DFT results

compound	space group	case	theory	remark	result
gas-phase reaction Ta(NEtMe)5 → TaH(NEtMe)4 + MeN=CHMe	-	-	ωB97M-V//PBE0-D3(BJ)	not checked against measurements	ΔH‡_298K for a single step 152.1 kJ/mol; one-step activation free energy at 298 K and 1 bar 156 kJ/mol; one-step activation free energy at 500 K and 1 bar 156 kJ/mol; one-step activation free energy at 700 K and 1 bar 157 kJ/mol
interstitial H in amorphous In-Ga-Zn oxide (In:Ga:Zn = 2:1:1)	-	171-atom sample no. 6	r2SCAN	a learned potential made the glass; not checked against measurements; the RPA puts such levels lower in energy; the trap may ionise in a larger cell	CTL (+1/-1) depth from the CBM, most stable site at each charge -1.13 eV
aqueous conversion of [In(C2H5O7P2)(OH)(H2O)3]⁻ (octahedral, singlet, ligand bound by 2 phosphoryl O, protonated at alcohol O and phosphoryl O) to [In(C2H5O7P2)(OH)(H2O)2]⁻ (octahedral, singlet, ligand bound by 3 phosphoryl O, protonated at alcohol O and phosphoryl O)	-	balanced by liquid water; ligand, in any protonation state: 1-hydroxyethane-1,1-diphosphonate	LC-ωPBE-D3(BJ)/SMD//B3LYP-D4 with no outer waters	not checked against measurements	Gibbs energy change under standard-state conditions at 25 °C 16.2 kJ/mol
neutral H atom interacting with a neutral Pt atom in vacuum	-	lowest electronic state found, head-on collision, vs. center-of-mass energy	scalar-relativistic LDA	not checked against measurements; lacks spin-orbit coupling, which matters here	r_min at 1 eV 1.060 Å; r_min at 3 eV 1.010 Å; r_min at 10 eV 0.896 Å; r_min at 30 eV 0.739 Å; r_min at 100 eV 0.542 Å
SiO2/Si(001) structure after nitridation	-	O atom (bonded to 2 Si at 1.62 Å with an angle of 149°; 5.3 Å into the amorphous SiO2 from the interface) in a stack	r2SCAN ΔSCF on HSE06 geometries	atoms' shifts narrowly missed their lab check; one small model of the interface	O 1s core-level shift with respect to the mean binding energy in the a-SiO2 interior 0.15 eV
interstitial hydrogen near the interfaces of SiO2 with the two polar faces of GaN	-	3.4 Å into the amorphous SiO2 from interface 2, the N face, (000-1), of GaN against SiO2, bonded to 1 O at charge +1, bonded to 1 Ga at charge -1, Fermi level at the VBM of GaN, against H2 molecules	r2SCAN	one site in one model; not checked against measurements	ΔH_f (q = +1) -2.30 eV
gas-phase ion-pair formation e⁻ + GeCl3(NHtBu) → GeCl3⁻ + NHtBu⁺ (rearranged) + e⁻	-	-	B2GP-PLYP-D3(BJ)//ωB97X-D3(BJ)	not checked against measurements	thermodynamic threshold (T = 0 K) 4.57 eV
D022 Al3Hf(112) with a flat, clean surface	-	116 Å² surface supercell	r2SCAN	not checked against measurements	share of surface-reflected electrons that conserve k∥ 1; fraction of electron reflection that is interband 0.20
the gas-phase reaction MoO2Br2 + Si(OH)(CH3)(OSiH3)2 → MoO(OSi(CH3)(OSiH3)2)(OH)Br2	-	second reactant: a molecular model of a silanol beside a methyl; surface modeled: a low-k organosilicate	ωB97M-V//ωB97X-D3(BJ)	-	Eckart tunneling coefficient of the highest-lying transition state at 100 °C 4; Eckart tunneling coefficient of the highest-lying transition state at 200 °C 2.2; Eckart tunneling coefficient of the highest-lying transition state at 300 °C 1.7; Eckart tunneling coefficient of the highest-lying transition state at 400 °C 1.5
P21/c monoclinic HfO2 doped with Zr on 25% of cation sites, dopants filling adjacent cation planes in turn, planes normal to b of the polar phase	-	Hf24Zr8O64 supercell, zero stress	LDA	-	calculated energy gap (counting any defect levels) 3.82 eV
hydroxylated tetragonal SrTiO3(001), SrO-ended, with 3.3 OH that bridge two Sr and 3.3 lattice OH per nm²	-	etch step *Sr + *OH + HBr(g) → *Sr-Br + H2O(g) (HBr turning OH into H2O, with its Br going to Sr), 1.21 nm² cell	RPBE//r2SCAN+rVV10	not checked against measurements; no saddle was found; the surface is metastable, as it has a lower form	overall activation barrier including product desorption (maximum energy increase from any state to a subsequent one) 0.29 eV
an intermediate of the gas-phase addition MoOF4 + BCl3 → Mo(BCl2O)ClF4	-	singlet, with both the old and the new bonds	PW6B95-D3(BJ)//ωB97X-D3(BJ)	not checked against measurements	ΔH_298 with respect to the isolated reactants 37.3 kJ/mol
amorphous gallium zinc oxide with an atomic Ga:Zn ratio of 1:5	-	Zn atom (bonded to 3 O; 3.78 Å from the defect) at interstitial H (charge +1; as a hydroxyl; nearest metals Zn at 2.4 Å, Zn at 2.6 Å, Zn at 2.6 Å, Zn at 3.0 Å and Ga at 3.0 Å)	LAK on r2SCAN geometries	such values missed their lab check; a learned potential made the glass	⁶⁷Zn quadrupole coupling C_Q (eQV_zz/h) 47.3 MHz
wurtzite Al0.75Sc0.25N doped with Be on 18.8% of cation sites and charge-compensated by vacancies on 6.25% of the N sites	-	fully relaxed, one Al27Sc12Be9N45 SQS, lowest unconstrained polarization switching pathway found for 48 f.u.	PBEsol	not checked against measurements	polarisation switching barrier 36.0 meV per formula unit
Si(111), with one H on each top Si atom	-	etch step (*Si)GeBr3 + H2O(g) → *SiH + GeBr3(OH)(g) (H2O breaking the last Ge-Si back bond), 1.15 nm² cell	transition-state theory on r2SCAN+rVV10	this method missed its lab check on barriers	log10 of the forward rate per vacant site (s⁻¹) from the gas at a reactant partial pressure of 1 Torr and 25 °C -32.0; log10 of the forward rate per vacant site (s⁻¹) from the gas at a reactant partial pressure of 1 Torr and 250 °C -17.2; log10 of the forward rate per vacant site (s⁻¹) from the gas at a reactant partial pressure of 1 Torr and 600 °C -9.1; log base 10 of the per-second reaction rate constant of the adsorbed species at 25 °C -26.9; log base 10 of the per-second reaction rate constant of the adsorbed species at 250 °C -10.6
the gas-phase dissociation Pd(allyl)(NH2) → Pd(NH2) + allyl	-	-	B2GP-PLYP-D3(BJ)//ωB97X-D3(BJ)	not checked against measurements	bond dissociation energy at 0 K 3.09 eV
amorphous SiCN:H with a hydrogen content of 21 at.% (simulation cell Si46N32C26H28)	-	one Ar atom, one cell's bottleneck, ring composition 11 Si, 5 C, 6 N, center 1.69 Å from the nearest unperturbed host atom, shortest guest–host distance 2.24 Å (Ar–H)	PBE0-D3(BJ) on r2SCAN+rVV10 geometries	not checked against measurements; the glass is a bond-switching model	activation energy of permeability (peak of the lowest-barrier path across the glass, gas-phase reference) 0.78 eV; diffusion barrier (highest point on the lowest-barrier path through the glass, relative to the lowest-energy site) 0.94 eV
Ta3N5	Cmcm	Ti on Ta's site, on the 4c site with 6 N neighbours at a mean 2.08 Å, with the pure elements as reservoirs	r2SCAN with HSE06 band edges	not checked against measurements	energy of defect formation with the Fermi level at the gap centre 0.33 eV; energetically most favorable charge state, Fermi level halfway between VBM and CBM -1 e
zinc blende gallium antimonide	F-43m	substitutional B impurity at the Ga site, neutral charge state	HSE06 (partly with r2SCAN force constants) + T-matrix and Boltzmann transport	the same calculation in r2SCAN missed its lab check	κ_L at 300 K with 1 × 10¹⁷ defects/cm³ 40.8 W/(m K); κ_lat(300 K) at a defect concentration of 1×10¹⁸ cm⁻³ 40.6 W/(m K); κ_L at 300 K with 1 × 10¹⁹ defects/cm³ 38.7 W/(m K); lattice thermal conductivity at 300 K for a defect concentration of 1 × 10²⁰ cm⁻³ 28.8 W/(m K); phonon heat conductivity for 1 × 10²¹ defects per cubic centimeter at 300 K 12.9 W/(m K)
a shorted capacitor of tetragonal (P4mm) PbTiO3 (001) between SrO-ended SrRuO3(001) electrodes	-	9 cation planes thick, ending in TiO2, cubic perovskite SrRuO3 strained to fit the film, abrupt single-domain model, polarity named as it started, at the interface that the polarization points away from	r2SCAN+rVV10	not checked against measurements; the film lost most of its polarization as it relaxed	interlayer spacing between the last cation layer of the film and the first electrode layer 1.93 Å; rumpling of the electrode's first atomic plane 0.00 Å; areal charge density σ of the nearer electrode half from Bader analysis 1.20 e/nm²; mean Bader charge on the outermost oxygen atoms of the film -1.29 e; maximum protrusion of film oxygen beyond the film's outermost cations 0.02 Å
W-doped m-Hf0.5Zr0.5O2 (space group P21/c), 6.25% W and 3.12% charge-compensating vacancies on the cation sites	-	zero pressure, one Zr15Hf14W2O64 SQS	HSE06 on r2SCAN+rVV10 geometries	not checked against measurements	calculated energy gap (counting any defect levels) 3.90 eV
Ti interstitial embedded within the layer of free-standing monolayer InSe	-	-	dielectric-dependent range-separated hybrid r2SCAN	such values missed their lab check	(2+/+) charge transition level above the VBM 0.79 eV; (2+/+) charge transition level below the CBM 2.39 eV; vacuum-referenced (+2/+1) charge transition level -6.16 eV
a free-standing (001) film of 2 cation layers cut from polar orthorhombic (Pca21) ZrO2	-	polar axis c, bare, faces named by its polarization as cut	r2SCAN+rVV10	this method missed its lab check; the film left that phase as it relaxed, and what it became depends on the search	cation layer 1–2 spacing change vs. bulk (layer 1 at the positive polar face) 8.6 %
periclase (magnesia)	-	Pt interstitial	r2SCAN	-	Bader charge of the Pt atom in charge state +2 0.45 e; Bader charge of the Pt atom in charge state +1 -0.06 e; Bader charge of the Pt atom in charge state 0 -0.55 e
amorphous indium zinc oxide with an atomic In:Zn ratio of 2:1	-	In atom (bonded to 5 O; 3.21 Å from the defect) at interstitial H (charge +1; as a hydroxyl; nearest metals Zn at 2.7 Å, In at 2.7 Å, In at 2.9 Å, Zn at 3.0 Å and In at 3.2 Å)	HSE06 on r2SCAN geometries	such values missed their lab check, which had only other elements; a learned potential made the glass	¹¹⁵In nuclear quadrupole coupling constant (C_Q) 220 MHz
bare Co(0001)	-	reaction [C6H5N]H* + Ru(EtCp)2 → [C6H5N]Ru(EtCp)* + EtCpH (Ru(EtCp)2 = bis(ethylcyclopentadienyl)ruthenium) at a full inhibitor layer of aniline (bound by aniline → C6H6N* + ½ H2; 2.0 per nm²), less one molecule per cell,, 1.47 nm² cell	r2SCAN+rVV10	not checked against measurements	transition-state energy relative to the separated reactants 1.34 eV; E_TS − E_IS, with the adsorbed state as initial state (IS) 2.58 eV; ΔE_r for forming the adsorbed products from the non-interacting reactants 0.79 eV; energy of the separated products relative to the separated reactants -0.67 eV
Si27C18O45H54 model of porous organosilicate glass (SiCOH) with two methyls for every three silicon atoms	-	reaction Si-CH3 + H2 → Si-H + CH4 of one molecule with one Si-CH3 bond, one bond chosen as representative, 1.84 Å long, coordination 3 O + 1 C at the attacked Si and 3 H + 1 Si at the leaving C, angles to the bond at that C 111°, 111°, 112°	r2SCAN+rVV10	the glass is a bond-switching model	ΔE_ZPE (free gas + empty glass → pre-reactive complex) 0.02 eV; ZPVE correction to the reaction energy (free molecule and guest-free glass as reactants, by-product released to the gas phase) 0.19 eV
clean Rh(111) surface	-	C atom (bonded to 3 H and Si; C-Si 1.87 Å; one of 3 alike) of intact adsorbed SiMe4, adsorbed at a surface density of 1.01 × 10¹⁴ per cm²	r2SCAN on r2SCAN+rVV10 geometries	the hole is probably overscreened in this small cell; a charge-transfer final state, so the main line may lie higher	Q_Bader of C (final state, incl. core-hole charge) -1.39 e; Bader electrons gained by the adsorbate upon core-hole creation (overestimates the charge transfer) 0.44
HCN adsorbed on Si-terminated PtSi(011) (axes b < a < c)	-	-	rev-vdW-DF2	this method missed its lab check on binding energies	adsorption free energy in the harmonic approximation at 200 °C and 10 Pa 0.07 eV; adsorption free energy in the harmonic approximation at 300 °C and 10 Pa 0.32 eV; adsorption free energy in the harmonic approximation at 400 °C and 10 Pa 0.57 eV
OH/H2O-terminated GaN(0001) (3:1, one ligand on every top Ga) after OH-to-F exchange at 5.7 sites/nm²	-	in-plane supercell area: 1.05 nm2	r2SCAN+rVV10	from a provisional projection; the polar slab has an unscreened field; the starting surface has a lower form	avg. ICOHP (Ga–N back bonds, intact), before modification, surface Ga binding 1 added F -5.68 eV; mean ICOHP of the intact Ga–N back bonds after modification, for surface Ga bonded to 1 added F -5.68 eV
O vacancy near the interface of a-HfO2 on ML MoS2	-	3.1 Å deep in amorphous HfO2 from interface 1, site coordinated to 3 Hf, E_F = 0 measured from the VBM of 1L MoS2, molecular O2 reference	r2SCAN+rVV10	one site in one model; a lower structure may be missing; not checked against measurements	ΔH_f (q = +2) 2.12 eV
Pt5ZnP	P4/mmm	-	r2SCAN	-	unit-cell parameter a 3.888 Å; unit-cell edge length c 6.943 Å